Calculated properties

[transition-state theory on rev-vdW-DF2//r²SCAN+rVV10] bare TiN(100) slab, bis(ethylcyclopentadienyl)ruthenium adsorbed on a full inhibitor layer of benzenethiol (bound by PhSH → C6H5S* + ½ H2; 2.8 per nm²), less one molecule per cell,, 1.78 nm² cell, gas at 10 Pa (remark: not checked against measurements; its electronic state is in doubt; with estimated vibrations): log10 of the equilibrium fractional coverage by the intact molecule at 250 °C, ignoring reactions = -7.6
[transition-state theory on optB88-vdW//r²SCAN+rVV10] W(110) (clean surface), HfCl4 adsorbed on a full inhibitor layer of dichlorodimethylsilane (bound by SiMe2Cl2 → SiC2H6* + 2 Cl*; 2.0 per nm²), 1.48 nm² cell, gas at 10 Pa (remark: not checked against measurements; the inhibitors move aside, over an unknown barrier; with estimated vibrations): log10 of the equilibrium fractional coverage by the intact molecule at 250 °C, ignoring reactions = -3.7
[transition-state theory on HSE06-D3(BJ)//r²SCAN+rVV10] amorphous SiO2 surface with an OH density of 4.1 nm⁻², bis(tert-butylimido)bis(dimethylamido)molybdenum adsorbed on a full inhibitor layer of trimethoxy(propyl)silane (bound by Si(nPr)(OMe)3 + H* → SiC5H13O2* + CH4O; 2.8 per nm²), 1.45 nm² cell, gas at 10 Pa (remark: not checked against measurements; one patch of a glass that a learned potential made; the slab has a lower form; with estimated vibrations): log10 of the equilibrium fractional coverage by the intact molecule at 250 °C, ignoring reactions = -8.9
[transition-state theory on optB88-vdW//r²SCAN+rVV10] amorphous Si3N4, surface groups: 4.3 NH2/nm² + 4.3 NH/nm², (cyclopentadienyl)tris(dimethylamido)hafnium adsorbed on a full inhibitor layer of methanesulfonic acid (bound by MeSO3H + NH2* → CH3SO3* + NH3; 3.4 per nm²), less one molecule per cell,, 1.16 nm² cell, gas at 10 Pa (remark: not checked against measurements; one patch of a glass that a learned potential made; the slab has a lower form; with estimated vibrations): log10 of the equilibrium fractional coverage by the intact molecule at 250 °C, ignoring reactions = -4.2
[transition-state theory on r²SCAN+rVV10] Cu(111) (clean surface), HfI4 adsorbed on a full inhibitor layer of acetylacetone (enol) (bound by Hacac → C5H7O2* + ½ H2; 2.7 per nm²), less one molecule per cell,, 1.48 nm² cell, gas at 10 Pa (remark: not checked against measurements; the inhibitors move aside, over an unknown barrier; with estimated vibrations): log10 of the equilibrium fractional coverage by the intact molecule at 250 °C, ignoring reactions = 0.0
[transition-state theory on optB88-vdW//r²SCAN+rVV10] Ru(0001) (clean surface), HfCl4 adsorbed on a full inhibitor layer of C6H6 (bound by C6H6 → C6H6*; 2.5 per nm²), 1.57 nm² cell, gas at 10 Pa (remark: not checked against measurements; with estimated vibrations): log10 of the equilibrium fractional coverage by the intact molecule at 250 °C, ignoring reactions = -7.7
[transition-state theory on optB88-vdW//r²SCAN+rVV10] OH-terminated a-MoO3 (4.1 OH/nm²) as a model for molybdenum native oxide, pyridine adsorbed, 1.46 nm² cell, gas at 10 Pa (remark: not checked against measurements; one patch of a glass that a learned potential made): log10 of the equilibrium fractional coverage by the intact molecule at 250 °C, ignoring reactions = -4.8
[transition-state theory on r²SCAN+rVV10] amorphous HfO2 with 6.7 OH per nm², HfCl4 adsorbed on a full inhibitor layer of aniline (bound by aniline + OH* → C6H6N* + H2O; 4.2 per nm²), 1.19 nm² cell, gas at 10 Pa (remark: not checked against measurements; one patch of a glass that a learned potential made; with estimated vibrations): log10 of the equilibrium fractional coverage by the intact molecule at 250 °C, ignoring reactions = -8.8
[transition-state theory on HSE06-D3(BJ)//r²SCAN+rVV10] amorphous Al2O3 with 7.2 OH per nm², MoO2Cl2 adsorbed on a full inhibitor layer of (diethylamino)trimethylsilane (bound by SiMe3(NEt2) + H* → SiC3H9* + C4H11N; 2.7 per nm²), 1.11 nm² cell, gas at 10 Pa (remark: not checked against measurements; one patch of a glass that a learned potential made; the slab has a lower form; with estimated vibrations): log10 of the equilibrium fractional coverage by the intact molecule at 400 °C, ignoring reactions = -9.2